Calculated properties

| Crystal | Symmetry | Functional | Remark | Calculated band gap [eV] | expt. |
|---|---|---|---|---|---|
| Pb2CaTeO6 | P21/c | HSE06 | - | 4.35 | - |
| PdSr2Na3O6 | C2/m | r²SCAN | - | 0.00 | - |
| AlBa4Ge3 | Pmm2 | r²SCAN | - | 0.00 | - |
| Ag6Se2S | C2/c | r²SCAN | - | 0.96 | - |
| C15H17N3O4 | P-1 | r2SCAN+rVV10 | - | 2.70 | - |
| SnIrU | P-62m | r²SCAN | - | 0.00 | - |
| Sc2O3 | R-3c | HSE06 | - | 6.03 | Sc2O3 (cubic, Ia-3): band gap = 6.0 eV |
| TmP5O14 | C2/c | r²SCAN | 4f levels left out | 6.28 | - |
| BiCuMg | P63mc | HSE06 | - | 0.00 | - |
| AlGaPdBa | R3m | r²SCAN | - | 0.00 | - |
| Ru15Sr16O48 | P-1 | HSE06 | - | 0.00 | - |
| CuYSrSeS2 | Cmcm | HSE06 | - | 2.12 | - |
| PtAg3F8 | C222 | HSE06 | - | 0.17 | - |
| NiAg4TeO6 | P-1 | HSE06 | - | 1.47 | - |
| CaNb3O6 | Immm | HSE06 | - | 0.47 | - |
| GaAl3As4 | P-43m | HSE06 | - | 1.90 | Ga0.25Al0.75As (alloy, F-43m): band gap = 2.0 eV (300 K, indirect, Schottky barrier photoresponse) |
| TiVP3O12 | R3c | HSE06 | - | 2.62 | - |
| Cs3La2DyTe6 | C2/m | HSE06 | 4f levels left out | 2.11 | - |
| Tl3IrF7 | Cm | HSE06 | - | 1.57 | - |
| LiCu2PSe4 | I-42m | HSE06 | - | 1.89 | - |
| ThCeBa2O6 | P21/c | HSE06 | - | 4.09 | - |
| BeNa2Br4 | Pnma | HSE06 | - | 5.92 | - |
| ZnP2S6 | C2/c | HSE06 | - | 3.05 | - |
| Ag3K2FrSb2 | R-3m | HSE06 | - | 1.54 | - |